DFT results

## 4H-SiC [P63mc, No. 186], (Sc_Si–P_C) defect complex, 4H polytype, +1 charge state, Cs symmetry close to C_3v
PBEsol at r2SCAN's lattice results
mean P–Si distance (defect P to 3 Si neighbours): 2.153 Å